- GaInAl2Sb4 (space group P-42m, no. 111): LDA (remark: doubtful: it includes the strain energy of another functional's geometry) ΔH_mix relative to Al3InSb4 (P-43m) and InGa3Sb4 (P-43m) 3.132 meV/atom
- SnSi (space group I-4m2, no. 119), (100)-oriented surface, 10.7 Å thin film: PBE vacuum work function 4.29 eV